First-principles data

RPBE//rev-vdW-DF2 predicts that hydrogen loss from adsorbed SiH4 (SiH4* → SiH3* + H*) on the Si/Ti-terminated C54-TiSi2(131) slab with bulk axes a < b < c (remark: not checked against measurements) has a reaction energy with each species adsorbed separately of -0.57 eV.
PBEsol gives the band of the Ge-H stretch of GeH bonded to Ge and two Si (one mode per cell) at the reacting site after the step SiH3CH3(g) → SiH2CH3* + H* (at two bonded surface atoms (bare Ge and bare Ge)) on otherwise H-saturated Si(110) surface (lateral cell size 1.3 nm²) (remark: the product may have lower forms) a harmonic vibrational wavenumber ν̃ of 1990 1/cm.
HISS + one-dimensional multiphonon theory with HSE06 coupling gives the La_Hf defect in HZO (HfZrO4) [Pc, #7] (total spin moment of 1 μB in the 0 charge state and 0 μB in the -1 charge state) (remark: the same atoms are lower as another defect; the host also self-traps holes; near or past the s-wave limit, so it only shows fast capture; such values missed their lab check badly, and real capture can be far faster) a direct multiphonon-emission cross section for valence-band hole capture at 300 K, q = -1 of 4.9e-13 cm².
r2SCAN gives purple plague (AuAl2) [Fm-3m, #225] (fluorite structure, (001)[110] shear, other stress components relaxed) (remark: past the first instability in r2SCAN) a deformation energy (14% strain in shear) of 61.7 meV atom⁻¹, a deformation energy (17.5% strain in shear) of 96.6 meV atom⁻¹, a deformation energy (21% strain in shear) of 138.7 meV atom⁻¹, a deformation energy (22.8% strain in shear) of 162.1 meV atom⁻¹, a deformation energy (24.5% strain in shear) of 186.1 meV atom⁻¹ and a deformation energy (26.2% strain in shear) of 209.4 meV atom⁻¹.